Computed values

DFT-PBEsol predicts that VMnCoPt (P-1) (remark: doubtful) has a vL (polycrystal) of 6.025 km/s, a S-wave velocity of the polycrystalline material of 3.564 km/s and a Debye temperature from elastic constants of 511.6 K.
DFT-PBEsol predicts that monoclinic Ni4AgPdSn8 (C2/m, No. 12) has a vL (polycrystal) of 4.383 km/s, a S-wave velocity of the polycrystalline material of 2.316 km/s and a Debye temperature from elastic constants of 288.4 K.
PET-OMAD-S (machine-learned potential) predicts that ScZrRuIr (F-43m) has a vL (polycrystal) of 5.107 km/s, a S-wave velocity of the polycrystalline material of 2.699 km/s and a Debye temperature from elastic constants of 352.4 K.
DFT-PBEsol predicts that rhombohedral Rh6Al6SiGe2 (R-3, No. 148) has a vL (polycrystal) of 6.252 km/s, a S-wave velocity of the polycrystalline material of 3.278 km/s and a Debye temperature from elastic constants of 442.1 K.
PET-OMAD-S (machine-learned potential) gives triclinic GaB4AsP3Sb (P1, No. 1) a vL (polycrystal) of 7.337 km/s, a S-wave velocity of the polycrystalline material of 4.448 km/s and a Debye temperature from elastic constants of 600.2 K.
DFT-PBEsol predicts that monoclinic ZrTaTiWC4 (Cm, No. 8) has a vL (polycrystal) of 7.436 km/s, a S-wave velocity of the polycrystalline material of 4.446 km/s and a Debye temperature from elastic constants of 661.2 K.
DFT-PBEsol gives monoclinic Mg6STeSe4 (C2/m, No. 12) a vL (polycrystal) of 5.376 km/s, a S-wave velocity of the polycrystalline material of 3.200 km/s and a Debye temperature from elastic constants of 384.4 K.
DFT-PBEsol predicts that monoclinic RbAg2AuSe2 (C2/m, No. 12) has a vL (polycrystal) of 2.008 km/s, a S-wave velocity of the polycrystalline material of 1.153 km/s and a Debye temperature from elastic constants of 123.8 K.
DFT-PBEsol gives orthorhombic PdPtNi4B2 (Amm2, No. 38) a vL (polycrystal) of 5.258 km/s, a S-wave velocity of the polycrystalline material of 2.158 km/s and a Debye temperature from elastic constants of 335.1 K.
DFT-PBEsol gives Sc4Pb3Ge5 (Cm) a vL (polycrystal) of 4.118 km/s, a S-wave velocity of the polycrystalline material of 2.330 km/s and a Debye temperature from elastic constants of 281.4 K.
DFT-PBEsol predicts that monoclinic Pd5PtB4 (C2, No. 5) has a vL (polycrystal) of 5.148 km/s, a S-wave velocity of the polycrystalline material of 2.446 km/s and a Debye temperature from elastic constants of 359.6 K.
SOGGA gives NaLi2Rh3S6 (R-3) a vL (polycrystal) of 5.239 km/s, a S-wave velocity of the polycrystalline material of 2.881 km/s and a Debye temperature from elastic constants of 379.3 K.
DFT-PBEsol gives Pd2NiPt3Si4 (Amm2) a vL (polycrystal) of 4.802 km/s, a S-wave velocity of the polycrystalline material of 2.013 km/s and a Debye temperature from elastic constants of 283.5 K.
vdW-DF gives monoclinic RbAgAu2Se2 (C2/m, No. 12) (remark: doubtful: it relaxed to a cell whose proportions differ from the given one's by over 8%) a vL (polycrystal) of 2.103 km/s, a S-wave velocity of the polycrystalline material of 1.149 km/s and a Debye temperature from elastic constants of 121.3 K.
rigid-ion Morse (force field) gives tetragonal perovskite barium metatitanate (remark: doubtful) a vL (polycrystal) of 6.807 km/s, a S-wave velocity of the polycrystalline material of 3.812 km/s and a Debye temperature from elastic constants of 539.7 K. As measured, it has a longitudinal speed of sound of 5.64 km/s and a transverse speed of sound of 3160 m/s (298 K, poled ceramic, constant D (piezoelectrically stiffened)).
DFT-HSE06 gives rock-salt barium polonide a vL (polycrystal) of 2.784 km/s, a S-wave velocity of the polycrystalline material of 1.597 km/s and a Debye temperature from elastic constants of 147.1 K.
DFT-PBEsol gives triclinic TaNb2Si4Ge2 (P1, No. 1) a vL (polycrystal) of 6.864 km/s, a S-wave velocity of the polycrystalline material of 4.227 km/s and a Debye temperature from elastic constants of 565.0 K.
DFT-PBEsol gives Fe2PtNi (I-4m2) a vL (polycrystal) of 5.189 km/s, a S-wave velocity of the polycrystalline material of 2.682 km/s and a Debye temperature from elastic constants of 388.4 K.
DFT-PBEsol predicts that monoclinic Zr4Ir4SiGe3 (Pm, No. 6) has a vL (polycrystal) of 5.420 km/s, a S-wave velocity of the polycrystalline material of 2.967 km/s and a Debye temperature from elastic constants of 388.4 K.
DFT-PBEsol gives orthorhombic Hf3ZrTi4As4 (Amm2, No. 38) a vL (polycrystal) of 5.272 km/s, a S-wave velocity of the polycrystalline material of 2.877 km/s and a Debye temperature from elastic constants of 372.1 K.
DFT-r2SCAN predicts that monoclinic Pt5Ni7 (C2/m, No. 12) has a vL (polycrystal) of 4.783 km/s, a S-wave velocity of the polycrystalline material of 2.462 km/s and a Debye temperature from elastic constants of 350.7 K.
DFT-PBEsol gives orthorhombic TaMo5Pt10 (Immm, No. 71) a vL (polycrystal) of 5.004 km/s, a S-wave velocity of the polycrystalline material of 2.597 km/s and a Debye temperature from elastic constants of 350.1 K.
DFT-PBEsol gives monoclinic MnPtNi4 (P2/m, No. 10) a vL (polycrystal) of 5.598 km/s, a S-wave velocity of the polycrystalline material of 3.037 km/s and a Debye temperature from elastic constants of 446.2 K.
MACE-MPA-0 (machine-learned potential) predicts that VRuCoGa (F-43m) has a vL (polycrystal) of 5.932 km/s, a S-wave velocity of the polycrystalline material of 2.982 km/s and a Debye temperature from elastic constants of 425.2 K.
MACE-MPA-0 (machine-learned potential) gives cubic NbW2Mo (F-43m, No. 216) a vL (polycrystal) of 5.928 km/s, a S-wave velocity of the polycrystalline material of 2.975 km/s and a Debye temperature from elastic constants of 390.4 K.
DFT-PBEsol predicts that monoclinic La4PdRh3 (Cm, No. 8) has a vL (polycrystal) of 3.573 km/s, a S-wave velocity of the polycrystalline material of 1.515 km/s and a Debye temperature from elastic constants of 179.2 K.
DFT-r2SCAN predicts that Na2Li2NpO5 (Cm) has a vL (polycrystal) of 4.635 km/s, a S-wave velocity of the polycrystalline material of 2.662 km/s and a Debye temperature from elastic constants of 389.4 K.
DFT-PBEsol predicts that Li2AlGaSeTe3 (P1) has a vL (polycrystal) of 3.414 km/s, a S-wave velocity of the polycrystalline material of 1.762 km/s and a Debye temperature from elastic constants of 193.9 K.
PET-OMAD-S (machine-learned potential) predicts that GaSiGe2C3N (Pm) has a vL (polycrystal) of 8.361 km/s, a S-wave velocity of the polycrystalline material of 5.132 km/s and a Debye temperature from elastic constants of 750.1 K.
DFT-PBEsol gives tetragonal CrCo3 (I4/mmm, No. 139) (remark: doubtful) a vL (polycrystal) of 6.842 km/s, a S-wave velocity of the polycrystalline material of 4.022 km/s and a Debye temperature from elastic constants of 610.8 K.
PET-OMat-S (machine-learned potential) predicts that cubic Ca3Ni4In4 (I-43m, No. 217) has a vL (polycrystal) of 4.083 km/s, a S-wave velocity of the polycrystalline material of 1.968 km/s and a Debye temperature from elastic constants of 236.4 K.
DFT-PBEsol predicts that monoclinic BaFeN3 (C2/m, No. 12) has a vL (polycrystal) of 3.929 km/s, a S-wave velocity of the polycrystalline material of 1.691 km/s and a Debye temperature from elastic constants of 216.4 K.